DFT results

amorphous In-Ga-O with In:Ga = 2:1, H atom (of a hydroxyl; nearest O at 0.985 and 1.74 Å; its O has In at 2.17 Å (which has 6 O), In at 2.29 Å (5 O), In at 2.38 Å (6 O)) at interstitial H (charge -1; as a hydroxyl; nearest metals In at 2.4 Å, Ga at 2.4 Å, In at 2.6 Å, In at 2.6 Å and In at 3.1 Å) by HSE06 on r²SCAN geometries (remark: such values missed their lab check, which had only other elements; a learned potential made the glass; metals trap two of the electrons, and in HSE06 such forms are almost never as stable as charge +1; includes a lasting rearrangement of the glass) → C_Q (e²qQ/h) of ²H 0.232 MHz, electric field gradient asymmetry parameter 0.07
amorphous Ga2O3, H atom (of a hydroxyl; nearest O at 1.003 and 1.61 Å; its O has Ga at 1.85 Å (which has 5 O), Ga at 2.01 Å (6 O)) at interstitial H (charge -1; as a hydroxyl; nearest metals Ga at 2.4 Å, Ga at 2.5 Å, Ga at 2.7 Å, Ga at 3.3 Å and Ga at 3.3 Å) by LAK on r²SCAN geometries (remark: such values missed their lab check, which had only other elements; a learned potential made the glass; metals trap two of the electrons; includes a lasting rearrangement of the glass) → C_Q (e²qQ/h) of ²H 0.178 MHz, electric field gradient asymmetry parameter 0.14
amorphous In-Zn-O with In:Zn = 5:1, H atom (neighbours In at 1.86 Å (which has 4 O), In at 2.06 Å (5 O), In at 2.33 Å (5 O); nearest O at 2.53 and 2.63 Å) at an O vacancy holding one H (charge +1; as H on metal; the missing O was bonded to 3 In; nearest metals In at 2.0 Å, In at 2.0 Å, In at 2.2 Å, Zn at 3.3 Å and In at 3.6 Å) by r2SCAN meta-GGA (remark: such values missed their lab check, which had only other elements; a learned potential made the glass) → C_Q (e²qQ/h) of ²H 0.055 MHz, electric field gradient asymmetry parameter 0.28
amorphous In-Zn oxide (In:Zn = 1:2), H atom (of a hydroxyl; nearest O at 0.973 and 1.93 Å; its O has In at 2.22 Å (which has 6 O), In at 2.26 Å (6 O), Zn at 2.29 Å (5 O)) at interstitial H (charge +1; as a hydroxyl; nearest metals Zn at 2.3 Å, Zn at 2.5 Å, In at 2.7 Å, In at 2.7 Å and In at 2.7 Å) by r2SCAN meta-GGA (remark: such values missed their lab check, which had only other elements; a learned potential made the glass) → C_Q (e²qQ/h) of ²H 0.270 MHz, electric field gradient asymmetry parameter 0.07
amorphous mixed oxide of indium, gallium and zinc in the atomic proportions 10:1:1, H atom (of a hydroxyl; nearest O at 0.988 and 1.79 Å; its O has Zn at 1.99 Å (which has 5 O), In at 2.25 Å (6 O), In at 2.33 Å (5 O)) at interstitial H (charge +1; as a hydroxyl; nearest metals Zn at 2.5 Å, In at 2.8 Å, In at 2.9 Å, In at 2.9 Å and In at 3.0 Å) by HSE06 on r²SCAN geometries (remark: such values missed their lab check, which had only other elements; a learned potential made the glass) → C_Q (e²qQ/h) of ²H 0.225 MHz, electric field gradient asymmetry parameter 0.04
amorphous InGaZnO₄ with a low mass density of 5.53 g cm⁻³, H atom (of a hydroxyl; nearest O at 0.983 and 1.66 Å; its O has Ga at 1.88 Å (which has 4 O), Zn at 2.00 Å (3 O)) at two interstitial H from a split H2 (charge 0; as one H on metal and a hydroxyl; the metals nearest to either H are Zn at 1.7 Å, Zn at 1.7 Å, Zn at 2.3 Å, Ga at 2.4 Å and Ga at 2.6 Å) by HSE06 on r²SCAN geometries (remark: such values missed their lab check, which had only other elements; a learned potential made the glass) → C_Q (e²qQ/h) of ²H 0.234 MHz, electric field gradient asymmetry parameter 0.02
amorphous mixed oxide of indium, gallium and zinc in the atomic proportions 1:4:1, H atom (neighbours Ga at 1.52 Å (which has 3 O), In at 2.10 Å (4 O); nearest O at 2.52 and 2.52 Å) at an O vacancy holding one H (charge -1; as H on metal; the missing O was bonded to 1 In and 2 Ga; nearest metals In at 1.7 Å, Ga at 1.9 Å, Ga at 1.9 Å, Ga at 3.2 Å and Ga at 3.6 Å) by LAK on r²SCAN geometries (remark: such values missed their lab check, which had only other elements; a learned potential made the glass; metals trap two of the electrons, and in HSE06 such forms are almost never as stable as charge +1) → C_Q (e²qQ/h) of ²H 0.102 MHz, electric field gradient asymmetry parameter 0.13
amorphous In2O3, H atom (of a hydroxyl; nearest O at 1.004 and 1.67 Å; its O has In at 2.22 Å (which has 6 O), In at 2.24 Å (4 O), In at 2.46 Å (6 O)) at interstitial H (charge -1; as a hydroxyl; nearest metals In at 2.5 Å, In at 2.6 Å, In at 2.7 Å, In at 2.8 Å and In at 2.9 Å) by HSE06 on r²SCAN geometries (remark: such values missed their lab check, which had only other elements; a learned potential made the glass; it may ionize in a larger cell; metals trap two of the electrons, and in HSE06 such forms are almost never as stable as charge +1; includes a lasting rearrangement of the glass) → C_Q (e²qQ/h) of ²H 0.186 MHz, electric field gradient asymmetry parameter 0.05
amorphous mixed oxide of indium, gallium and zinc in the atomic proportions 3:2:1, H atom (neighbours Zn at 1.85 Å (which has 4 O), In at 1.87 Å (4 O); nearest O at 2.51 and 2.54 Å) at interstitial H (charge -1; as H on metal; nearest metals Zn at 1.8 Å, In at 1.9 Å, Ga at 2.6 Å, Ga at 3.0 Å and In at 3.0 Å) by HSE06 on r²SCAN geometries (remark: such values missed their lab check, which had only other elements; a learned potential made the glass; usually not the lowest form at this charge) → C_Q (e²qQ/h) of ²H 0.040 MHz, electric field gradient asymmetry parameter 0.34
amorphous Ga-Zn-O with Ga:Zn = 5:1, H atom (neighbours Ga at 1.54 Å (which has 4 O), Ga at 2.07 Å (3 O); nearest O at 2.55 and 2.64 Å) at an O vacancy holding one H (charge -1; as H on metal; the missing O was bonded to 3 Ga; nearest metals Ga at 1.6 Å, Ga at 1.7 Å, Ga at 2.2 Å, Ga at 3.2 Å and Ga at 3.3 Å) by r2SCAN meta-GGA (remark: such values missed their lab check, which had only other elements; a learned potential made the glass; metals trap two of the electrons) → C_Q (e²qQ/h) of ²H 0.089 MHz, electric field gradient asymmetry parameter 0.11
amorphous In-Zn oxide (In:Zn = 1:3), H atom (neighbours Zn at 1.69 Å (which has 3 O), Zn at 1.81 Å (4 O); nearest O at 2.52 and 2.56 Å) at an O vacancy holding two H (charge 0; as two H on metals; the missing O was bonded to 1 In and 3 Zn; nearest metals In at 2.0 Å, Zn at 2.1 Å, Zn at 2.1 Å, Zn at 2.3 Å and In at 3.3 Å) by HSE06 on r²SCAN geometries (remark: such values missed their lab check, which had only other elements; a learned potential made the glass; the sign means little, as η is near 1) → C_Q (e²qQ/h) of ²H -0.031 MHz, electric field gradient asymmetry parameter 0.97
amorphous mixed oxide of indium, gallium and zinc in the atomic proportions 5:1:6, H atom (of a hydroxyl; nearest O at 0.970 and 2.44 Å; its O has In at 2.24 Å (which has 6 O), In at 2.25 Å (5 O), Zn at 2.27 Å (5 O)) at interstitial H (charge +1; as a hydroxyl; nearest metals In at 2.6 Å, In at 2.6 Å, Zn at 2.7 Å, Zn at 2.7 Å and In at 3.0 Å) by LAK on r²SCAN geometries (remark: such values missed their lab check, which had only other elements; a learned potential made the glass) → C_Q (e²qQ/h) of ²H 0.290 MHz, electric field gradient asymmetry parameter 0.05
amorphous mixed oxide of indium, gallium and zinc in the atomic proportions 1:2:1, H atom (of a hydroxyl; nearest O at 0.994 and 1.81 Å; its O has Ga at 2.03 Å (which has 5 O), Zn at 2.04 Å (4 O), In at 2.16 Å (6 O)) at interstitial H (charge +1; as a hydroxyl; nearest metals Zn at 2.4 Å, Ga at 2.5 Å, In at 2.7 Å, Zn at 2.8 Å and Zn at 2.9 Å) by LAK on r²SCAN geometries (remark: such values missed their lab check, which had only other elements; a learned potential made the glass) → C_Q (e²qQ/h) of ²H 0.208 MHz, electric field gradient asymmetry parameter 0.01
amorphous Ga-Zn-O with Ga:Zn = 1:2, H atom (neighbours Zn at 1.63 Å (which has 3 O), Zn at 1.73 Å (4 O), Zn at 1.97 Å (4 O); nearest O at 2.47 and 2.49 Å) at interstitial H (charge -1; as H on metal; nearest metals Zn at 1.6 Å, Zn at 1.7 Å, Zn at 2.0 Å, Zn at 2.7 Å and Zn at 3.4 Å) by LAK on r²SCAN geometries (remark: such values missed their lab check, which had only other elements; a learned potential made the glass; usually not the lowest form at this charge) → C_Q (e²qQ/h) of ²H 0.043 MHz, electric field gradient asymmetry parameter 0.84
amorphous Ga-Zn-O with Ga:Zn = 2:1, H atom (of a hydroxyl; nearest O at 0.987 and 1.87 Å; its O has Ga at 1.90 Å (which has 4 O), Zn at 1.98 Å (4 O), Zn at 2.46 Å (3 O)) at interstitial H (charge -1; as a hydroxyl; nearest metals Ga at 2.4 Å, Zn at 2.5 Å, Zn at 2.6 Å, Zn at 2.6 Å and Ga at 2.7 Å) by LAK on r²SCAN geometries (remark: such values missed their lab check, which had only other elements; a learned potential made the glass; metals trap two of the electrons; includes a lasting rearrangement of the glass) → C_Q (e²qQ/h) of ²H 0.225 MHz, electric field gradient asymmetry parameter 0.05
amorphous mixed oxide of indium, gallium and zinc in the atomic proportions 2:1:1, H atom (neighbours Zn at 1.61 Å (which has 3 O), Zn at 2.12 Å (5 O), In at 2.26 Å (5 O); nearest O at 2.52 and 2.61 Å) at an O vacancy with one H 2.1 Å away (charge -1; as H on metal; the missing O was bonded to 2 Ga and 1 Zn; the metals nearest to the vacant site are Ga at 1.6 Å, Zn at 1.9 Å, Ga at 1.9 Å, Ga at 2.7 Å and Zn at 3.4 Å) by HSE06 on r²SCAN geometries (remark: such values missed their lab check, which had only other elements; a learned potential made the glass; it may ionize in a larger cell; metals trap two of the electrons, and in HSE06 such forms are almost never as stable as charge +1) → C_Q (e²qQ/h) of ²H 0.047 MHz, electric field gradient asymmetry parameter 0.43